{"compound": "hexagonal CaPd2Sn", "space_group": "P63/mmc, No. 194", "method": "SevenNet-0 (machine-learned potential)", "lowest zone-center optical phonon frequency (negative if imaginary) [1/cm]": 45.57}
{"compound": "ScNb2O6", "space_group": "P21/c", "method": "PBEsol", "volume [Å3/atom]": 11.7}
{"compound": "orthorhombic Zn2GaNO2", "space_group": "Cmc21, No. 36", "system": "(1 0 0)-oriented surface, film thickness 9.6 Å", "method": "vdW-DF3-opt1", "ionization potential (IP) [eV]": 5.80}
{"compound": "cubic Fe15Co", "space_group": "Pm-3m, No. 221", "method": "r2SCAN", "DOS within ~0.4 eV of E_F [states/eV per atom]": 0.715, "spin polarization around the Fermi energy [%]": -38.26, "largest atomic spin magnetic moment [μ_B]": 2.614}
{"compound": "tetragonal Sc4TiAl3", "space_group": "P4/mmm, No. 123", "system": "substitutional Hf impurity at the Sc site, 1/16 substitution", "method": "r2SCAN", "substitution energy E_sub [eV]": 0.19}
{"compound": "monoclinic Rh3PtGa2", "space_group": "P2/m, No. 10", "system": "neutral antisite Ga on the Pt sublattice, 24-atom cell, chemical potentials of the pure elements", "method": "r2SCAN", "defect formation enthalpy ΔH_f [eV]": -0.95}
{"compound": "rhombohedral Y3Zr3TaN8", "space_group": "R-3m, No. 166", "method": "HSE06", "DOS within ~0.4 eV of E_F [states/eV per atom]": 0.161}
{"compound": "tetragonal LaZrSi", "space_group": "P4/nmm, No. 129", "method": "PBEsol", "DOS within ~0.4 eV of E_F [states/eV per atom]": 1.150}
{"compound": "orthorhombic caesium tetrachloroaluminate", "space_group": "Pnma, No. 62", "system": "neutral vacant Al site, 24-atom host supercell", "method": "PBEsol+SOC", "total spin moment per cell [μ_B]": 0.999, "largest atomic spin magnetic moment [μ_B]": 0.372, "magnitude of the largest atomic orbital magnetic moment [μ_B]": 0.000}
{"compound": "monoclinic ScIn3S6", "space_group": "P21/m, No. 11", "method": "PET-OMat-S (machine-learned potential)", "lowest zone-center optical phonon frequency (negative if imaginary) [1/cm]": 21.64}
{"compound": "Sr2MgAu4Si3", "space_group": "P-4m2", "method": "r2SCAN", "lattice parameter a [Å]": 4.402, "c [Å]": 10.61}
{"compound": "tetragonal RhCoNiAl", "space_group": "I-4m2, No. 119", "system": "neutral vacant Ni site, 32-atom host supercell", "method": "r2SCAN", "remark": "doubtful", "total spin moment per cell [μ_B]": 21.2}
{"compound": "cubic MgPtPdAl", "space_group": "F-43m, No. 216", "system": "(1 1 0)-oriented surface, film thickness 17.4 Å", "method": "HSE06", "WF [eV]": 4.45}
{"compound": "tetragonal BaGa", "space_group": "I4/mmm, No. 139", "method": "HSE06", "DOS within ~0.2 eV of E_F [states/eV per atom]": 0.740}
{"compound": "VIr3", "space_group": "P63/mmc", "method": "r2SCAN+SOC", "DOS within ~0.4 eV of E_F [states/eV per atom]": 0.463}
{"compound": "RhCo3", "space_group": "Pm-3m", "system": "Cu substituting for Rh, 1 in 8", "method": "PBEsol", "DOS within ~0.4 eV of E_F [states/eV per atom]": 1.329, "spin polarization around the Fermi energy [%]": -37.68, "total spin moment per cell [μ_B]": 44.59, "largest atomic spin magnetic moment [μ_B]": 1.741}